Calculated properties

With PET-OMat-S (machine-learned potential), we obtain for CaGaPdSr (Amm2) (remark: without LO-TO splitting) a top optical phonon of 183 cm-1. With r2SCAN, we obtain for LaPd6Sb (P4/mmm) a lattice constant a of 4.157 Å, a lattice constant c of 8.074 Å, a density of 10.70 g/cm³, a mean distance to the nearest neighbour of 2.840 Å and a mean distance from Pd to its 12 nearest neighbours of 2.913 Å. Calculations on a (110)-oriented surface of CoB (cobalt monoboride) (I41/amd) (6.2 Å film) with HSE06 (remark: doubtful: it includes the strain energy of another functional's geometry) yield a surface energy of 2.55 J/m2. Calculations on a (100)-oriented surface of Ag3AsS4 (silver thioarsenate) (I-42m) (14.1 Å film) with optPBE-vdW yield an electron affinity of 5.16 eV. Calculations on a neutral Nb-site vacancy (VNb) (next to 3 Cu, 1 Ru and 4 W) in CuNb4RuW2 (R-3m) (32-atom cell) with HSE06 yield a density of states within about 0.4 eV of the Fermi level of 0.463 states/eV per atom. With PBEsol, we obtain for a Lu-for-Sc substitution (LuSc) in HfInSc2 (P4/mmm) (1 in 16) a lattice constant a of 3.246 Å, a lattice constant c of 8.398 Å, a mean distance from the doped site to its 12 nearest neighbours of 3.178 Å and a change in volume per atom of 0.611 %. With BLYP, we obtain for the (100) surface of SrPtAuSn2 (P4/nmm) (4.7 Å film) a theoretical band gap of 0.00 eV. Calculations on Al5GaP6 (R3) with DD-RSH-CAM yield a theoretical widest gap near the Fermi level of 2.716 eV and a theoretical gap between filled and empty levels of 2.716 eV.